Computed values

Zn on Zr's site in amorphous Zr41Si11N48 (mean over sites) was studied in PBEsol on r²SCAN geometries (remark: not checked against measurements; a learned potential made the glass; some hops don't start from their lowest state; some hops differ from the host atom's; only 2 sites gave a value; sites were chosen for an easy hop of the host's atom), where its binding energy of the solute–V_Zr pair at neighbouring sites (positive = bound) equals -0.61 eV.

Ge substituted at the Zr position in non-crystalline Ni$_{50}$Zr$_{50}$ (arithmetic mean over sites) was studied in RPBE on r²SCAN geometries (remark: not checked against measurements; a learned potential made the glass; some hops differ from the host atom's; only 1 site gave a value; sites were chosen for an easy hop of the host's atom), where its binding energy of the solute–V_Zr pair at neighbouring sites (positive = bound) equals 0.07 eV.

Na substituted at the Zr position in non-crystalline Zr$_{41}$Si$_{11}$N$_{48}$ (arithmetic mean over sites) was studied in r²SCAN (remark: not checked against measurements; a learned potential made the glass; some hops don't start from their lowest state; some hops differ from the host atom's; sites were chosen for an easy hop of the host's atom), where its binding energy of the solute–V_Zr pair at neighbouring sites (positive = bound) equals -0.95 eV.

Mg substituted at the Zr position in non-crystalline Zr$_{41}$Si$_{11}$N$_{48}$ (arithmetic mean over sites) was studied in r²SCAN (remark: not checked against measurements; a learned potential made the glass; some hops differ from the host atom's; sites were chosen for an easy hop of the host's atom), where its binding energy of the solute–V_Zr pair at neighbouring sites (positive = bound) equals -0.47 eV and its relative activation energy for vacancy hopping vs Zr (barrier difference less binding) equals -0.98 eV.